DFT results

When Si on In's site next to interstitial O in bixbyite In2O3 (Ia-3) (charge 0, spin 1/2, on the In site with 6 O at a mean 2.19 Å, about C1 symmetry, nucleus: In with 6 O at 2.07 to 2.28 Å, 2.07 Å from the atom with the most spin) is calculated with PBEsol on HSE06 geometries (remark: this charge is never the stable one; the isotropic part lacks core polarization), the isotropic ¹¹⁵In hyperfine coupling a is -95.4 MHz and the axial ¹¹⁵In hyperfine coupling b (A∥ = a + 2b) is -1.81 MHz.
When a hafnium-for-indium substitution adjacent to interstitial oxygen (Hf_In–O_i) in indium gallium zinc oxide InGaZnO4 (P2/m) (Ga and Zn ordered in rows, charge 0, spin 1/2, on the In site with 6 O at a mean 2.19 Å, about Cs symmetry, nucleus: In with 6 O at 2.09 to 2.25 Å, 4.45 Å from the atom with the most spin, mean of 2 alike) is calculated with HSE (remark: this charge is never the stable one; the isotropic part lacks core polarization), the isotropic ¹¹⁵In hyperfine coupling a is 11.8 MHz and the axial ¹¹⁵In hyperfine coupling b (A∥ = a + 2b) is 1.70 MHz.